According to DFT (r2SCAN), an O atom (bonded to 4 Zn; 3.68 Å from the defect) at an O vacancy holding two H (charge 0; as two H on metals; the missing O was bonded to 1 In and 3 Zn; nearest metals Zn at 1.8 Å, In at 1.9 Å, Zn at 2.0 Å, Zn at 3.2 Å and Zn at 3.2 Å) in low-density a-InGaZnO4 (ρ = 4.75 g/cm³) (remark: not checked against measurements; a learned potential made the glass; includes a lasting rearrangement of the glass; with the core hole its sign may differ) has an initial-state O 1s core-level binding energy shift relative to the O average in the defect-free film of 0.18 eV and an initial-state O 1s core-level binding energy shift relative to the same atom in the defect-free structure of 0.16 eV.
According to PBEsol on r²SCAN+rVV10 geometries, a freestanding HfO2 membrane with (011) faces and 8 cation layers, derived from the centrosymmetric Pbcn polymorph (Miller indices referred to a 4.9 × 5.7 × 5.2 Å cell, 2 H2O adsorbed per 38 Å² surface cell on each side) (remark: not checked against measurements) has a formation energy relative to monoclinic P21/c bulk and gas-phase H2O at 0 K of 230.5 meV per cation and a polymorph energy of the bulk from which the slab was cut, measured from the monoclinic (P21/c) bulk of 133.1 meV per cation.
According to r²SCAN+rVV10, the reaction H* + H* → H2(g) (recombinative desorption) at two bonded surface atoms (In-H and As-H) on otherwise clean GaAs(110) (1.35 nm² cell) has a net Bader charge of the reacting As atom at the saddle point of -0.58 e and a net Bader charge of the reacting In atom at the saddle point of 0.86 e.
At the HSE06-D3(BJ)//r²SCAN+rVV10 level, a neutral N atom on Si's site in clean 2×1 Si(001) with all top-layer sites occupied by germanium (surface supercell of 2.36 nm²) (remark: r2SCAN+rVV10 missed its lab check; includes a rearrangement of the surface) shows a third-layer segregation energy between the dimer rows, referenced to the ninth layer, negative if favourable of 0.01 eV, a segregation energy to the 4th atomic layer from the 9th, between the dimer rows (negative = energetically favored) of -0.02 eV, a segregation energy from the ninth to the fourth atomic layer (under a dimer row), negative if favourable of -1.06 eV and an E_seg(9→6), negative = favourable of -0.04 eV.
At the transition-state theory on HSE06-D3(BJ)//r²SCAN+rVV10 level, the reaction O-AlMe(OiPr)* + H2O2 → O-Al(OMe)(OiPr)* + H2O (oxidant's insertion; following O-H* + AlMe2(OiPr) → O-AlMe(OiPr)* + CH4; the grafted Al is bonded to one O and one OH of the surface) on hydroxylated α-cristobalite SiO2(101) (single silanols, 4.9 OH/nm²) (simulation cell of area 1.63 nm²) (remark: not checked against measurements) shows a log10 of the pseudo-first-order rate constant (s⁻¹) for reaction of a free site with the gas at 1 Torr and 100 °C of -8.0, a log10 of the pseudo-first-order rate constant (s⁻¹) for reaction of a free site with the gas at 1 Torr and 200 °C of -5.7, a log10 of the pseudo-first-order rate constant (s⁻¹) for reaction of a free site with the gas at 1 Torr and 300 °C of -4.2, a log10 of the pseudo-first-order rate constant (s⁻¹) for reaction of a free site with the gas at 1 Torr and 400 °C of -3.1, a log10(kf/s⁻¹) at 100 °C starting from the adsorbed pre-reaction complex of -6.6 and a log10(kf/s⁻¹) at 200 °C starting from the adsorbed pre-reaction complex of -2.2.
According to HSE06 on r²SCAN+rVV10 geometries, wz-AlN:Zn,Ge with 16.7% Zn and 16.7% Ge as percentages of all cation sites (fully relaxed, single Al32Zn8Ge8N48 SQS) (remark: this method missed its lab check) has a computed VBM–CBM gap (counting any defect levels) of 3.21 eV.
According to RPBE, a single Ti adatom on bare NiAl(110) (remark: the same calculation in r2SCAN+rVV10 missed its lab check on barriers) has an Ea for hopping along the fast-diffusion direction of 0.383 eV and a surface migration energy by the hopping mechanism, second easiest direction of 0.591 eV.
According to r²SCAN+rVV10, a short-circuited Pt(111)/wurtzite Al0.67Sc0.33N(0001)/Pt(111) capacitor (8 cation planes thick, ordered alloy with zigzag chains of the rarer cation, fcc Pt strained to fit the film, abrupt single-domain model, with Ga in place of all the outermost cations at its top interface, polarized toward the top interface, planes counted from the interface that the polarization points away from) (remark: not checked against measurements) has a plane-resolved DOS at E = EF in cation plane no. 1 of 0.021 per eV per cation, a plane-resolved DOS at E = EF in cation plane no. 2 of 0.0026 per eV per cation, a plane-resolved DOS at E = EF in cation plane no. 3 of 0.00034 per eV per cation, a plane-resolved DOS at E = EF in cation plane no. 4 of 9.7e-05 per eV per cation, a plane-resolved DOS at E = EF in cation plane no. 5 of 0.00042 per eV per cation and a plane-resolved DOS at E = EF in cation plane no. 6 of 0.00069 per eV per cation.
According to HSE06 ΔSCF on r²SCAN geometries, Ti substituting for W in tungstenite (WS2) (P63/mmc) (2H polytype, at the measured lattice, charge 0, atom: W with 6 S at 2.39 to 2.40 Å, 3.2 Å from the defect) (remark: such values missed their lab check, which had only other elements) has a W 4f core-electron binding energy shift (ΔCEBE) relative to the pristine lattice of -0.29 eV.
At the DFT (r2SCAN) level, the Hf–Li complex (Hf_Al–Li_Al) in wurtzite AlN (P63mc) (most stable configuration of each charge state) (remark: not checked against measurements) shows a P_min (q = 0), lowest principal value of the elastic dipole tensor Pij (P > 0 for expansion) of 7.1 eV, an intermediate eigenvalue of the elastic dipole tensor in charge state 0 (positive for lattice expansion) of 16.0 eV and a highest principal component of the elastic dipole tensor, P_max (charge state 0, positive for expansion of the host) of 18.3 eV.
At the binary-encounter-Bethe (BEB) theory on Hartree-Fock orbitals with an ωB97M-V threshold level, gaseous LaCp2H (name: bis(cyclopentadienyl)hydridolanthanum) (remark: not checked against measurements) shows a maximum total electron ionization cross section σ_max of 27.7 Å² and an incident electron energy at maximum ionization cross section of 70 eV.
According to DFT (r2SCAN), Nb substituting for Ge in tetragonal GeO2 (net magnetization 0 μB (q = +1), 1 μB (q = 0)) (remark: such energies were too low in their lab check) has a vertical absorption energy for exciting an electron from the defect at charge 0 to the conduction band of 1.14 eV and a photon energy of vertical emission on hole capture at charge 0, if radiative of 1.36 eV.
According to r²SCAN ΔSCF, the B–S complex (B_Si–S_C) in 4H-SiC (P63mc) (4H polytype, charge +1, on the Si site with 4 C at 1.88 to 1.89 Å and the C site with 4 Si at 1.88 to 1.90 Å, atom: S with 1 B at 2.07 Å and 3 Si at 2.18 to 2.19 Å, part of the defect) (remark: such values missed their lab check, which had only other elements) has a ΔEB(S 2p) relative to S_C (q = +2) of -0.76 eV, an initial-state term of ΔEB(S 2p) (reference: S on the C site, defect charge +2) of -0.72 eV and a final-state component of the S 2p CLS (vs. S_C with q = +2) of -0.04 eV.
According to BEEF-vdW on rev-vdW-DF2 geometries, an ordered monolayer of the amine C12H27N (R-NH2 → RNH2*, R = dodecyl) on bare wurtzite ZnO(10-10) (remark: not checked against measurements; a small difference, which magnifies errors) has a grafting energy per additional molecule between grafting densities of 2.98 and 3.98 nm⁻² (negative = favourable) of -1.4 eV and a grafting energy per additional molecule between grafting densities of 3.98 and 4.47 nm⁻² (negative = favourable) of -0.9 eV.
At the DFT (r2SCAN) level, an O atom (neighbours Ga at 1.84 Å (which has 4 O), Zn at 1.89 Å (4 O), Ga at 1.90 Å (4 O); 2.04 Å from the defect) at an O vacancy (charge +2; the missing O was bonded to 1 Ga and 2 Zn; nearest metals Zn at 1.9 Å, Ga at 2.2 Å, Zn at 2.6 Å, Ga at 3.2 Å and Ga at 3.9 Å) in amorphous Ga-Zn-O with Ga:Zn = 1:2 (remark: not checked against measurements; a learned potential made the glass; includes a lasting rearrangement of the glass; without the cell's charged background, about 0.2 eV higher per unit of positive charge; with the core hole its sign may differ) shows an initial-state O 1s core-level binding energy shift relative to the O average in the defect-free film of 0.95 eV and an initial-state O 1s core-level binding energy shift relative to the same atom in the defect-free structure of 1.34 eV.
According to PBEsol on r²SCAN geometries, Ag substituting for Si in Mo3Si (Pm-3n) (chemical potentials bounded by the elemental phases or spontaneous vacancy formation, competing compounds not considered) (remark: not checked against measurements) has a dissolution energy of Ag from bulk Ag (Mo-rich) of 1.24 eV and a dissolution energy of Ag from bulk Ag (Si-rich) of 2.72 eV.